First-principles data

Sr2Cu2ZnO2S2 in No. 139 was studied in DFT-r2SCAN, where its modulus of elasticity in shear equals 48 GPa and its Young's modulus E equals 122 GPa.
ZrP2 in No. 62 was studied in r2SCAN+rVV10, where its enthalpy of formation equals -1.11 eV atom⁻¹.
Within r2SCAN+rVV10, Ca3Bi2Sb in No. 193 is found to have a Wulff shape elongation of 1, a flatness of the Wulff construction of 1.05, a proportion of the equilibrium particle surface occupied by the dominant facet type of 57 %, an area-averaged γ of the equilibrium crystal shape (ECS) of 0.63 J/m^2, a formation energy ΔEf for a 5 nm crystallite of -0.814 eV atom⁻¹ and a Wulff shape sphericity Ψ of 0.93.
The (201) surface of Ho5CuS4 in No. 12 was studied in DFT-r2SCAN, where its E_surf equals 1.00 J/m^2.
The (011) surface of LiTeBr4 in No. 66 was studied in r2SCAN+rVV10, where its E_surf equals 0.14 J/m^2.
Within DFT-r2SCAN, LiSr2NiN2 in No. 47 is found to have an average volume per atom of 17.4 Å³/atom.
The (310) surface of IrAl5 in No. 140 was studied in DFT-r2SCAN, where its E_surf equals 1.42 J/m^2.
1T-GeS2 in No. 164 was studied in rev-vdW-DF2, where its ρ equals 3.81 g cm⁻³ and its energy relative to competing phases equals 87 meV/atom. As measured, GeS2 (phase not stated) has a density of 3.01 g/cm³.